DFT-PBE gives B3O3N [P63/m] a ρ of 3.22 g/cm³, a decomposition energy (negative if stable) of 226 meV/atom and a cohesion energy of 6.59 eV per atom.
DFT (r2SCAN) gives Ra3As2S8 [C2/c] a ρ of 4.78 g/cm³, a decomposition energy (negative if stable) of -41 meV/atom and a cohesion energy of 3.88 eV per atom.
HSEsol gives BaBeSi2Te6 [C2] an E_f of -0.45 eV per atom.
DFT (r2SCAN) gives BaRh2Pb [R-3m] a total magnetic moment per atom of 0.00 μB/atom.
r2SCAN+U gives FeOsO4 [P2_1/c] an E_f of -1.42 eV per atom.
DFT (r2SCAN) predicts that LuFe2Si2 [I4/mmm] (no spin) has an elastic shear modulus of 91 GPa and an elastic modulus (E) of 230 GPa.
r2SCAN+U gives Sr2FeO3F [P4/nmm] a calculated smallest valence-to-conduction band separation at the same k-point of 2.83 eV.
DFT (r2SCAN) predicts that Cs2Mg3Sn3O10 [C2/m] has an E_f of -2.13 eV per atom.